Ni$_2$N (P4/mmm, No. 123) by DFT-r2SCAN → colour CIELAB (L*) 78, colour CIELAB (a*) -9, colour CIELAB (b*) 9, colour CIELAB (C*) 12